First-principles data

With Boltzmann equation in r²SCAN, we obtain for monoclinic Cs$_2$Rb$_8$Cr$_{11}$Te$_{16}$ [Cm, monoclinic] (temperature: 300) a mean relative phonon linewidth at 300 K (r2SCAN) of 5.0 % and an off-diagonal share of κ$_{lat}$ at 300 K with the r2SCAN meta-GGA of 39 %. Calculations on trigonal Nd$_3$HgHf$_3$SbO$_{14}$ [P3$_1$21, trigonal] (temperature: 300) with Boltzmann equation in r²SCAN yield a mean relative phonon linewidth at 300 K (r2SCAN) of 3.6 % and a wave-like tunneling fraction of the lattice thermal conductivity at 300 K from the Boltzmann transport equation with r2SCAN of 36.00 %.